ordered CuIn0.5Ga0.5S2 (No. 82) (+1.5% uniaxial strain along [110]) was studied in DFT (LDA), where its energy relative to the unstrained cell equals 1.226 meV/atom and its uniaxial stress, positive in tension equals 1.375 GPa.
SnAg3Ca2 (No. 166) was studied in SevenNet-l3i5 (machine-learned potential), where its lowest optical phonon at the zone centre (negative if imaginary) equals 33.62 cm⁻¹.
Within hybrid DFT (HSE06), ordered Ba0.5Sr2.5MgAg2 (No. 139) is found to have a volume of 33.8 Å³/atom.
Within PET-OMAD-S (machine-learned potential), aluminium phosphide (No. 36) is found to have a volume of 20.5 Å³/atom.
ordered PbSnSe0.5Te1.5 (No. 166) was studied in r2SCAN+rVV10, where its theoretical smallest direct gap equals 0.369 eV.
Sn3AlSr (No. 107) was studied in SOGGA11, where its formation energy equals -0.48 eV/atom.
ordered Na0.5Rb0.5BiS2 (No. 5) was studied in PBEsol+D3(BJ), where its volume equals 25.7 Å³/atom.
Within HISS, Pt3Cd2Si (No. 166) is found to have a theoretical band gap of 0.00 eV.
Within DFT (PBEsol), CdCu2SiS2TeSe (No. 1) (remark: doubtful) is found to have a static dielectric constant of 12.6.
Within r2SCAN+D3(BJ), ordered Ga0.25Al0.25In0.5Sb0.25As0.75 (No. 25) is found to have an electron effective mass of 0.05 m_e.
Within r2SCAN+D3(BJ), cadmium metaborate (No. 66) is found to have a volume of 9.3 Å³/atom.
Within DFT (PBEsol), AgCuY2 (No. 38) is found to have a lowest optical phonon at the zone centre (negative if imaginary) of 99.34 cm⁻¹.